{"compound": "Ga2BiSb", "space_group": "I-42d", "method": "r2SCAN+rVV10", "elastic shear modulus [GPa]": 30, "E [GPa]": 75}
{"compound": "TlBiO₂", "space_group": "P2/c, monoclinic", "method": "r2SCAN", "atomic volume [Å³ per atom]": 21.4}
{"compound": "RbKSi₆As₆", "space_group": "Pm, monoclinic", "method": "HSE06", "computed energy band gap [eV]": 1.46}
{"compound": "BiGa₂Te₂", "space_group": "R3m, rhombohedral", "method": "HSE06+D3", "mass density [g/cm^3]": 6.68, "decomposition energy ΔEd (compound minus competing phases) [meV per atom]": 42}
{"compound": "PaNb3O10", "space_group": "P6mm", "method": "r2SCAN+rVV10", "formation enthalpy [eV atom⁻¹]": -3.10}
{"compound": "HgS", "space_group": "C2/c, monoclinic", "system": "temperature: 900, bands: hse06, carriers: electrons, doping: 19", "method": "AMSET without the carriers' screening of phonons (r2SCAN's bands fitted to HSE06's, with spin-orbit coupling)", "n-type carrier mobility at 900 K computed with AMSET [cm²/Vs]": 8, "AMSET electron mobility along the second-best axis at 900 K [cm²/Vs]": 9, "fraction of electron scattering due to polar phonons in the pure crystal at 900 K [%]": 93, "intrinsic electron–polar-phonon scattering rate at 900 K [per ps]": 503.2, "electron mobility at n = 10¹⁹ cm⁻³ and 900 K (AMSET) [cm²/Vs]": 8, "electrical conductivity σ calculated with AMSET for 10¹⁹ cm⁻³ electron doping at 900 K [S/cm]": 13}
{"compound": "TiSnO₃", "space_group": "I4/m, tetragonal", "method": "r2SCAN", "mass density [g/cm^3]": 4.95, "decomposition energy ΔEd (compound minus competing phases) [meV per atom]": 51, "E_coh [eV atom⁻¹]": 5.80}
{"compound": "BaAu₂SiTe₄", "space_group": "I222, orthorhombic", "system": "(001) surface plane", "method": "r2SCAN+rVV10", "E_surf [J m-2]": 0.37}
{"compound": "Ba₃Al₆Si₂O₁₆", "space_group": "C2, monoclinic", "system": "(010) surface plane", "method": "r2SCAN", "remark": "may be polar", "E_surf [J m-2]": 1.36}
{"compound": "Ga₄SbAs₃", "space_group": "P4̄3m, cubic", "method": "r2SCAN+rVV10", "low-frequency dielectric constant": 14.8}
{"compound": "Cs₅NiO₂(O₂)₂", "space_group": "P1̄, triclinic", "method": "r2SCAN+U", "mass density [g/cm^3]": 4.64, "density of states at the Fermi energy [per eV per atom]": 0.401}
{"compound": "YSiS₃", "space_group": "R3̄, rhombohedral", "system": "(0001) surface plane", "method": "r2SCAN", "E_surf [J m-2]": 0.03}
{"compound": "Pt₄AsTe₂", "space_group": "R3m, rhombohedral", "system": "spin-orbit: if heavy", "method": "Ziman's formula (on r2SCAN's electron-phonon coupling, with PBEsol's spin-orbit correction)", "phonon-limited TCR at 300 K (r2SCAN, including any SOC correction) [% per K]": 0.345}
{"compound": "CrRu", "space_group": "Pmma", "method": "r2SCAN", "mass density [g/cm^3]": 9.61, "decomposition energy ΔEd (compound minus competing phases) [meV per atom]": 133, "E_coh [eV atom⁻¹]": 4.76, "density of states at the Fermi energy [per eV per atom]": 1.12}
{"compound": "HfSnO4", "space_group": "Pmmm", "method": "Boltzmann equation in r2SCAN", "relative coherence contribution to the lattice thermal conductivity at 300 K (BTE, r2SCAN) [%]": 1.33, "lattice thermal conductivity anisotropy ratio κ_max/κ_min at 300 K (BTE, r2SCAN)": 1.82, "lattice thermal conductivity along the least conductive direction at 300 K (BTE, r2SCAN) [W m-1 K-1]": 20.46, "⟨Γ/ω⟩ (phonon BTE, r2SCAN, 300 K) [%]": 1.07, "r2SCAN BTE lattice thermal conductivity at 300 K, averaged over x, y and z [W m-1 K-1]": 26.86, "average lattice thermal conductivity at 300 K for a grain size of 20 nm (r2SCAN) [W m-1 K-1]": 8.7}
{"compound": "Zr₃BeB₃N", "space_group": "R3m, rhombohedral", "method": "r2SCAN", "formation enthalpy [eV atom⁻¹]": -1.12}
{"compound": "Ga₂Se₅", "space_group": "C2, monoclinic", "method": "r2SCANh, of the electrons alone, at long wavelengths", "double refraction": 0.604, "index of refraction (n)": 2.512}
{"compound": "MgSb2", "space_group": "Immm", "method": "r2SCAN+rVV10", "transport spin polarisation Pt (negative for minority spin) [%]": 0.00, "rms Fermi velocity [10⁵ m/s]": 8.67, "lowest plasma frequency ωp along any direction [eV]": 4.84, "resistivity–MFP product [10⁻¹⁶ Ω m²]": 16.3, "minimum ρλ over the transport axes [10⁻¹⁶ Ω m²]": 12.6, "resistivity times electron mean free path along the axis where the product is largest [10⁻¹⁶ Ω m²]": 19.5}
{"compound": "Sc₂TcCu", "space_group": "Fm3̄m, cubic", "system": "spin-orbit: if heavy", "method": "phonons alone in r2SCAN, at 300 K", "r2SCAN electron-phonon resistivity at 300 K, SOC-corrected where applicable [uOhm cm]": 11.53, "r2SCAN electron mean free path at 300 K, including any spin-orbit correction [nm]": 12.4}
{"compound": "c-Zr₃N₄", "space_group": "I4̄3d, cubic", "method": "HSE06", "net magnetization [Bohr magnetons per atom]": 0.00}
{"compound": "NaLiPdH₆", "space_group": "F4̄3m, cubic", "method": "r2SCAN+rVV10", "formation enthalpy [eV atom⁻¹]": -0.15}
{"compound": "ZnSi₃P₂", "space_group": "I4̄m2, tetragonal", "method": "HSEsol", "computed energy band gap [eV]": 0.63}
{"compound": "CaZn", "space_group": "Pm3̄m, cubic", "method": "PBEsol", "net magnetization [Bohr magnetons per atom]": 0.00}
{"compound": "YAlB₄", "space_group": "Cmmm, orthorhombic", "system": "(131) surface plane", "method": "r2SCAN", "E_surf [J m-2]": 2.00}
{"compound": "GaB₄N₅", "space_group": "I4̄m2, tetragonal", "method": "HISS", "computed HISS band gap [eV]": 5.30, "computed difference between the lowest direct and fundamental band gaps (E_dir − Eg) in HISS [eV]": 0.74}
{"compound": "W₂Tc₅Ge₂", "space_group": "I4/mmm, tetragonal", "method": "r2SCAN", "line resistivity at 8 nm linewidth and 300 K (square cross-section, r2SCAN) [uOhm cm]": 32.6}
{"compound": "SnGe₃Se₄", "space_group": "R3, rhombohedral", "method": "B3LYP, of the electrons alone, at long wavelengths", "double refraction": 0.086, "index of refraction (n)": 2.951}
{"compound": "Mg₂Cu₂Be₁₅", "space_group": "R3̄m, rhombohedral", "system": "spin-orbit: if heavy", "method": "r2SCAN", "electrical resistivity of a square nanowire 8 nm wide at 300 K (r2SCAN, with any SOC correction) [uOhm cm]": 23.8}
{"compound": "LiIn₂", "space_group": "Immm, orthorhombic", "method": "r2SCAN", "ratio of the second-largest to the largest principal plasma energy": 0.80, "fraction of incident solar radiation absorbed by a flat surface [%]": 28, "visible light transmittance of a film 10 nm thick [%]": 12, "negative of the ratio of the real to the imaginary part of the permittivity at 633 nm": 0.00, "optical reflectance for 633 nm light [%]": 65, "reflectance contrast between polarisations at 633 nm [points]": 22}
{"compound": "Pt6HfO8", "space_group": "Fm-3m", "system": "(331) surface", "method": "r2SCAN", "remark": "may be polar", "E_surf [J m-2]": 1.34}
{"compound": "PbSc₂O₄", "space_group": "Pnma, orthorhombic", "method": "B3LYP", "formation enthalpy [eV atom⁻¹]": -3.04}
{"compound": "LaOSe", "space_group": "I4₁/acd, tetragonal", "method": "r2SCAN", "bulk modulus [GPa]": 88}